First-principles data

compound & symmetry & method & result \\
\hline
triclinic HgSeO2F & P-1 & r2SCAN & calculated bandgap 3.74 eV \\
hexagonal Mg2ZnBN3 & P6_3/mmc & r2SCAN+rVV10 with independent particles and HSE06's gap & independent-particle electronic dielectric constant 4.12; variation of the optical absorption onset with polarisation 2.64 eV; theoretical maximum solar cell efficiency for a film 500 nm thick 19.4 %; α(589 nm) 0.35 per μm \\